Simulation summary

PBEsol+D3 gives SbS (P-3m1) (-0.5% biaxial strain in the (0001) plane) (remark: doubtful: it relaxed to a cell whose proportions differ from the given one's by over 8%) a V/N of 24 A^3/atom.